Computed values

At the r²SCAN+rVV10 level, the reaction O-H* + Hf(OiPr)4 → O-Hf(OiPr)3* + iPrOH (Hf(OiPr)4 = tetraisopropoxohafnium) at a full inhibitor layer of aniline (bound by aniline + OH* → C6H6N* + H2O; 4.2 per nm²), less one molecule per cell, on amorphous HfO2 with 6.7 OH per 100 Å² of surface (1.19 nm² cell) (remark: not checked against measurements; crowded by its periodic images; from a constrained structure, not a true saddle; one patch of a glass that a learned potential made; the true top may be higher) shows a surface reaction barrier starting from the adsorbed state of 1.05 eV.
According to rev-vdW-DF2//r²SCAN+rVV10, the reaction N-H* + Ru(C6H6)(chd) → N-Ru(C6H6)(chd·H)* (Ru(C6H6)(chd) = (benzene)(1,3-cyclohexadiene)ruthenium) on beta-Si3N4 (0001) with 6.0 OH and 6.0 NH groups per nm² (1.50 nm² cell) (remark: r2SCAN+rVV10 missed its lab check on barriers; a higher saddle may lie on the way; a lower path may exist; a spin crossing wasn't calculated; other bonds change too; the saddle may be that of another motion; the slab has a lower form) has a surface reaction barrier starting from the adsorbed state of 3.46 eV and a ΔE‡ relative to the separated reactants of 2.84 eV.
At the rev-vdW-DF2//r²SCAN+rVV10 level, the reaction Mo(CO)6 → Mo(CO)5* + CO* at a full inhibitor layer of thiophene (bound by thiophene → C4H3S* + ½ H2; 3.9 per nm²) on bare TiN(100) (1.78 nm² cell) (remark: not checked against measurements; from a constrained structure, not a true saddle; its electronic state is in doubt; the inhibitors move aside, over an unknown barrier) shows a surface reaction barrier starting from the adsorbed state of 2.74 eV.
At the optB88-vdW//r²SCAN+rVV10 level, the reaction MoOCl4 → MoCl4* + O* on H-covered Si0.5Ge0.5(100)-(2×1) in which both atoms of every dimer carry one H each (1.22 nm² cell) (remark: r2SCAN+rVV10 missed its lab check on barriers; a higher saddle may lie on the way; an electron probably moves on adsorption; one random arrangement of the alloy; other bonds change too) shows a surface reaction barrier starting from the adsorbed state of 1.04 eV.
At the r²SCAN+rVV10 level, the reaction Hf(NMe2)4 → Hf(NMe2)3* + NMe2* (Hf(NMe2)4 = tetrakis(dimethylamido)hafnium) on bare tetragonal W2N(001), β-Mo2N-type (1.46 nm² cell) (remark: this method missed its lab check on barriers; the saddle may be that of another motion; the slab has a lower form) shows a surface reaction barrier starting from the adsorbed state of 0.52 eV and a ΔE‡ relative to the separated reactants of -4.35 eV.
According to optB88-vdW//r²SCAN+rVV10, the reaction HfCl4 → HfCl3* + Cl* at a full inhibitor layer of bis(dimethylamino)dimethylsilane (bound by SiMe2(NMe2)2 → SiC4H12N* + C2H6N*; 1.3 per nm²) on distorted cubic TaN(100), bare (1.54 nm² cell) (remark: not checked against measurements; its electronic state is in doubt; the ideal slab's distortion is peculiar to this cell) has a surface reaction barrier starting from the adsorbed state of 0.73 eV and a reaction energy before product desorption, relative to the separated reactants of -1.11 eV.
According to r²SCAN+rVV10, the reaction C2H5S* → C2H5* + S* at a full inhibitor layer of diethyl disulfide (bound by Et2S2 → 2 C2H5S*; 2.7 per nm²) on bare Cu(111) (1.48 nm² cell) (remark: this method missed its lab check on layers' densities and losses) has an activation barrier of 1.16 eV.
According to optB88-vdW//r²SCAN+rVV10, the reaction O-H* + MoO2Cl2 → O-MoO2Cl* + HCl on GaN(0001) with 3/4 ML OH and 1/4 ML H2O on the top-layer Ga atoms (1.05 nm² cell) (remark: r2SCAN+rVV10 missed its lab check on barriers; a lower path may exist; includes a rearrangement of the surface; other bonds change too; the polar slab has an unscreened field; the slab has a lower form) has a surface reaction barrier starting from the adsorbed state of 1.06 eV.
At the rev-vdW-DF2//r²SCAN+rVV10 level, the reaction O-H* + MoCp2H2 → O-MoH(C5H5)2* + H2 (MoCp2H2 = bis(cyclopentadienyl)dihydridomolybdenum) on amorphous Ta2O5 with 4.7 OH per 100 Å² of surface (1.27 nm² cell) (remark: r2SCAN+rVV10 missed its lab check on barriers; a lower path may exist; a structure isn't fully relaxed; one patch of a glass that a learned potential made; the slab has a lower form) shows a surface reaction barrier starting from the adsorbed state of 1.30 eV and a ΔE‡ relative to the separated reactants of 0.18 eV.
According to rev-vdW-DF2//r²SCAN+rVV10, the reaction Mo(CO)6 → Mo(CO)5* + CO* on H-covered Co(0001) (1 ML, fcc sites) (0.84 nm² cell) (remark: r2SCAN+rVV10 missed its lab check on barriers) has a surface reaction barrier starting from the adsorbed state of 1.30 eV and a ΔE‡ relative to the separated reactants of 0.95 eV.
According to r²SCAN+rVV10, the reaction Si-H* + RuCp2 → Si-Ru(C5H5)* + CpH (RuCp2 = bis(cyclopentadienyl)ruthenium) on hydrogen-terminated silicon (110) surface with one H atom on each topmost Si (1.25 nm² cell) (remark: this method missed its lab check on barriers) has a surface reaction barrier starting from the adsorbed state of 2.37 eV and a ΔE‡ relative to the separated reactants of 1.95 eV.
At the HSE06-D3(BJ)//r²SCAN+rVV10 level, the reaction C4H12NSi* + H2 → C4H13NSi + H* at a full inhibitor layer of bis(dimethylamino)dimethylsilane (bound by SiMe2(NMe2)2 + H* → SiC4H12N* + C2H7N; 2.8 per nm²) on wurtzite CoO(0001) with 5.7 bridging OH per nm² (a model of cobalt's native oxide) (1.40 nm² cell) (remark: r2SCAN+rVV10 missed its lab check on layers' densities and losses; a higher saddle may lie on the way) shows a surface reaction barrier starting from the adsorbed state of 2.23 eV and a ΔE‡ relative to the separated reactants of 2.16 eV.